First-principles data

crystal	space group	system	functional	remark	result
hydroxylated α-Al2O3(0001), with 15.3 bridging OH per nm²	-	S atom (in C2H5S; bonded to C, and to Al of the surface; accepting 2 H bonds from O) of the adsorbed product of the step OH* + EtSH → SEt* + H2O, coverage 0.73 per nm²	r2SCAN ΔSCF on r2SCAN+rVV10 geometries	its lab check passed, but had no case like this; the product may have lower forms	S 2p3/2 XPS binding energy referred to the vacuum level of the surface before adsorption and calibrated to a single measured peak 165.31 eV
SiH3SiH on Si-terminated TaSi2(10-12)	-	-	rev-vdW-DF2	-	nearest-neighbour distance from adsorbate Si to surface Si 2.29 Å; minimum bond length from adsorbed-species silicon to surface tantalum 2.63 Å; minimum bond length from adsorbed-species hydrogen to surface tantalum 1.87 Å; maximum Si-H bond length within the adsorbate 1.78 Å; d(Si–Si) in the adsorbate 2.51 Å
4H-silicon carbide	P6_3mc	substitutional Pb impurity at the C site, 4H polytype, hexagonal (h) C site, neutral	r2SCAN + T-matrix	not checked against measurements	resonant frequency of phonon–defect scattering 3.1 THz
clean (100) surface of TiN	-	bis(cyclopentadienyl)ruthenium adsorbed on a full inhibitor layer of pyridine (bound by pyridine → C5H4N* + ½ H2; 4.5 per nm²), less one molecule per cell,, 1.78 nm² cell	optB88-vdW//r2SCAN+rVV10	not checked against measurements	molecular ΔE_ads (negative for binding) -0.72 eV
titanium disilicide	Fddd	unsupported 1.7-nm-thick nanosheet with (001) faces, made, with a the shortest axis and c the longest, 8 atomic layers, with 5.1 H atoms/nm² adsorbed in an ordered layer on the top face	DFT (r2SCAN)	not checked against measurements	adsorption energy per H atom relative to ½ H2 (negative = bound, no ZPE) -0.15 eV
the sublimation 1/2 Ti2(C6H18N4Si)2(NMe2)4(s) → TiC10H30N6Si(g) (C6H18N4Si has SMILES CN(C)[Si]([N-2])(N(C)C)N(C)C)	-	molecular crystal, space group P-1, 1 formula unit per primitive cell	rev-vdW-DF2	this method missed its lab check on differences between like compounds; probably too high, as the crystal has no thermal expansion or disorder	entropy change from crystal to vapour at 298 K and a pressure of 1 bar 290 J/(mol K)
elementary step CHNH* + * → CH* + NH* on Cu(111)	-	-	harmonic transition-state theory on r2SCAN+rVV10//rev-vdW-DF2	the same calculation in rev-vdW-DF2 missed its lab check on barriers	200 °C forward rate constant, log10(k/s⁻¹) -2.3; 300 °C forward rate constant, log10(k/s⁻¹) 0.2; 400 °C forward rate constant, log10(k/s⁻¹) 2.0; 300 °C reverse rate constant per site at unit coverages, log10(k/s⁻¹) 5.9
the reaction PH* → H* + P* on Si-terminated MnP-type RhSi(011) (axes b < a < c)	-	-	optB88-vdW//rev-vdW-DF2	the same calculation in rev-vdW-DF2 missed its lab check	reaction barrier measured from the adsorbed reactant 0.56 eV
organosilicate glass (SiCOH) with one methyl group to each Si (modelled as Si22C22O33H66)	-	one HCl molecule, at one cell's bottleneck, centred 1.96 Å from the nearest atom of the undisturbed glass, closest contact H to O 1.68 Å	r2SCAN on r2SCAN+rVV10 geometries	not checked against measurements; the glass is a bond-switching model; one of the path's saddles is unconfirmed, so the barrier may be too low; a lower path may be missing	permeation barrier (highest point on the lowest-barrier path through the glass, relative to the free gas) 0.26 eV; activation energy for diffusion, from the most stable site to the top of the easiest path through the glass 0.48 eV
a free-standing (110) film of 6 cation layers cut from tetragonal (P42/nmc) Hf0.5Zr0.5O2	-	indexed on a 3.6 × 3.6 × 5.2 Å cell, Hf and Zr in alternate planes, with 1 H2O taken up on each face per 26 Å² cell	r2SCAN+rVV10	not checked against measurements; it may have no barrier to the lower form; sensitive to the arrangement of H; only metastable; the k-mesh can miss a band edge	depth of the bulk conduction band minimum below the mean vacuum level of the two faces 2.38 eV
iPrOH adsorbed on bare W(110)	-	coverage 0.88 per nm², intact	r2SCAN+rVV10	-	distortion energy of the surface on adsorption 0.11 eV; adsorbate preparation energy 0.07 eV; interaction energy of the strained adsorbate and surface in the distortion/interaction analysis -1.40 eV; Ec^nl contribution to E_ads -0.35 eV
HfBe2	P6/mmm	-	RPBE	not checked against measurements; the lattice has imaginary phonons at 295 K in one or more functionals	ρλ along the a axis at constant λ 10.8 ×10⁻¹⁶ Ω m²; product of bulk resistivity and electron mean free path for current along c, with constant mean free path 7.13 ×10⁻¹⁶ Ω m²; product of bulk resistivity and electron mean free path, averaged over current directions, with constant mean free path 9.23 ×10⁻¹⁶ Ω m²
oxygen interstitial (O_i) in amorphous Ga-Zn oxide with Ga:Zn = 1:5	-	at a site where it rests at charge 0 as a peroxide ion, with O bonded to Zn at 1.94 Å, Zn at 2.00 Å, and O bonded to Zn at 1.96 Å, Zn at 1.97 Å	HISS	a learned potential made the glass; not checked against measurements, and a related check on crystals missed; one site in one model	(0/-2) defect level below the bottom of the conduction band 1.55 eV; (0/-2) defect level above the top of the valence band 1.95 eV
free-standing monolayer 1H-MoS2 at 6% biaxial tension with two S vacancies, one in each face and as close as possible, plus one adsorbed Al atom	-	-	r2SCAN+rVV10	not checked against measurements; leaving the opening costs more	permeation barrier across the sheet, referenced to the landing site 0.63 eV; through-plane migration barrier across the sheet from the deepest site 0.64 eV
3-cation-layer α-Ga2O3(01-12) slab (corundum, R-3c) in vacuum	-	indexed on a 5.0 × 5.0 × 13.4 Å cell, bare	r2SCAN+rVV10	not checked against measurements	surface stress along the 4.99 Å cell edge (tensile positive) -0.91 N/m; surface stress ⊥ 4.99 Å cell edge (+ tensile, − compressive) 0.56 N/m; absolute shear surface stress along the 4.99 Å lattice vector 0.48 N/m
HfCl4 adsorbed on the clean Ta(110) surface	-	coverage 0.81 per nm², intact	RPA@PBEsol//r2SCAN+rVV10	not checked against measurements; partly dissociated, with a bond stretched by over 18%	electronic adsorption energy ΔE_ads, exothermic negative -2.86 eV
low-density amorphous InGaZnO4 (5.24 g/cm³)	-	O atom (bonded to 2 In and 1 Zn at 1.87 to 2.16 Å), defect-free, quenched sample 7	DFT (r2SCAN)	such values missed their lab check; a learned potential made the glass	nuclear quadrupole coupling constant C_Q of ¹⁷O 4.52 MHz; EFG tensor asymmetry 0.62
adsorbed platinum cluster of 4 atoms on clean AlN(10-10)	-	lowest form found, unreacted with the surface	HSE06+D3(BJ)//r2SCAN+rVV10	the same calculation in r2SCAN+rVV10 missed its lab check; a larger cell may hold a lower, longer shape	energy released per atom when isolated adatoms aggregate into the cluster (positive if exothermic) 0.55 eV; mean adsorption energy per atom relative to free atoms (positive = exothermic) 4.61 eV; fragmentation energy into adsorbed clusters of 2 and 2 atoms 1.40 eV
gaseous IrClBr2⁺	-	quartet, cation of: dibromochloroiridium	ωB97X-D3(BJ)	a ground state's spin is unsure	distance between Ir and Cl 2.150 Å; shortest centre–ligand Ir–Br bond distance 2.238 Å; maximum Ir–Br distance (central atom to ligand) 2.272 Å; Br–Ir–Br interatomic angle 105 deg; smallest Br–Ir–Cl bond angle 108 deg; max. bond angle Br-Ir-Cl 147 deg
gaseous BF3(thf)	-	name: trifluoro(tetrahydrofuran)boron	r2SCAN-D4//ωB97X-D3(BJ)	not checked against measurements	ionization energy without geometry relaxation 11.01 eV; AIE (cation is a loosely bound fragment complex) 9.49 eV
a-ZrSi	-	melt-quenched, atoms at rest	LDA + Kubo-Greenwood on PBEsol geometries	the same calculation in r2SCAN missed its lab check on glasses; a learned potential made the glass	residual electrical resistivity ρ_res 199 micro-ohm cm
2×1-reconstructed silicon (001) surface passivated with hydrogen	-	neutral Pb atom on Si's site, 2.36 nm² cell	HSE06-D3(BJ)//r2SCAN+rVV10	r2SCAN+rVV10 missed its lab check	segregation energy from the ninth atomic layer to the top atomic layer (negative if favourable) -0.03 eV; segregation energy from the ninth atomic layer to the second atomic layer (negative if favourable) -0.19 eV; segregation energy from the ninth atomic layer to the third atomic layer (between the dimer rows) (negative if favourable) -0.30 eV; segregation energy from the ninth atomic layer to the third atomic layer (under a dimer row) (negative if favourable) 0.14 eV; segregation energy from the ninth atomic layer to the fourth atomic layer (between the dimer rows) (negative if favourable) -0.23 eV; segregation energy from the ninth atomic layer to the fourth atomic layer (under a dimer row) (negative if favourable) 0.21 eV
vanadium-doped 2H-MoS2 (P63/mmc) at a doping level of 3.7×10²⁰ atoms/cm³ (2% Mo-site substitution)	-	bulk layered crystal, periodic array of neutral dopants, at the undoped r2SCAN+rVV10 lattice, no spin-orbit coupling	TASK on r2SCAN+rVV10 geometries	the same calculation in HSE06 missed its lab check	rigid-band c-axis hole optical mass of the dopant-free host at the same carrier concentration 0.874 m_e; rigid-band basal-plane (⊥ c) hole optical mass of the dopant-free host at the same carrier concentration 0.703 m_e
Co substituting for Al at the coincidence interface of CoAl(110) with Si-terminated 3C-SiC(111)	-	one antisite atom per 0.90 nm², matched at 8:11 surface cells, rotated by 12.4°, SiC strained by 3.1% and -3.3%	DFT (r2SCAN)	not checked against measurements; an idealized interface, with no sites tried inside the SiC; the host has moments that may be an artifact; the interface was relaxed in a higher electronic state	E_seg at the most stable segregation site, relative to a substitutional site in bulk CoAl (negative if bound) -0.90 eV
one W dopant at a first-layer Mo lattice site of the Mo(110) slab	-	-	rev-vdW-DF2	-	W height above the topmost atoms of the clean surface -0.01 Å; displacement Δr of W from its nominal lattice site 0.01 Å; nearest W–Mo separation 2.64 Å; Bader charge on W -0.16 e; max. host atom displacement 0.01 Å
gas-phase dissociative ionization e⁻ + AlH3(thf) → AlH2(thf)⁺ + H + 2 e⁻	-	thf: tetrahydrofuran	CCSD(T)//ωB97X-D3(BJ)	not checked against measurements	thermodynamic threshold (T = 0 K) 8.71 eV
ferroelectric Pca2_1 Hf0.5Zr0.5O2(001) film sandwiched between W(110) electrodes under short-circuit conditions	-	6 cation planes thick, ordered alloy, bcc W strained to fit the film, abrupt single-domain model, polarization counted from cubic fluorite, planes counted from the interface that the polarization points away from	r2SCAN+rVV10	not checked against measurements	out-of-plane polar cation–anion displacement in cation layer 2 0.30 Å; out-of-plane polar cation–anion displacement in cation layer 3 0.31 Å; out-of-plane polar cation–anion displacement in cation layer 4 0.32 Å; out-of-plane polar cation–anion displacement in cation layer 5 0.32 Å
wurtzite AlN with 16.7% Zn and 16.7% Zr on the cation sublattice	-	(0001) film at -1% biaxial strain, one quasi-random Al32Zn8Zr8N48 cell, single domain	DFT-LDA	the same calculation in r2SCAN+rVV10 missed its lab check	clamped-film piezoelectric coefficient d33,f along the film normal 7.21 pm/V
substitutional Hf at the Co site 0.9 Å below the Co/Si-terminated CoSi(100) surface	-	-	rev-vdW-DF2	this method missed its lab check on pure metals; the clean slab may be magnetic	E_f(Hf_Co) vs. solid Hf and FM bulk Co -0.03 eV
bulk Ge (Fd-3m) containing Bi_Ge defects at a site fraction of 1.85% (8.1×10²⁰ cm⁻³)	-	periodic array of neutral dopants, at the undoped r2SCAN lattice, no spin-orbit coupling, conduction band edge taken at L	DFT (r2SCAN)	not checked against measurements; the band edge that is followed isn't the host's outermost in this method	theoretical energy gap of the pure host crystal 0.448 eV
the gas-phase reaction [BF3]2 → 2 BF3	-	-	ωB97M-V//PBE0-D3(BJ)	not checked against measurements; the dimer is a loose pair	ΔH_298K of dissociation 4.9 kJ/mol; Gibbs free energy of reaction at 298 K and 1 bar -27 kJ/mol; Gibbs free energy of reaction at 500 K and 1 bar -54 kJ/mol; Gibbs free energy of reaction at 700 K and 1 bar -80 kJ/mol
perovskite polymorph of NaTaO3	-	stress-free, space group Pnma, pseudocubic axes a ≤ b ≤ c, single domain at 0 K and fixed strain	DFT (PBEsol)	the same calculation in r2SCAN+rVV10 missed its lab check; the soft mode is very sensitive to the pseudopotentials	lowest principal static dielectric constant 145; intermediate principal value of the static permittivity tensor 165; largest principal static dielectric constant 200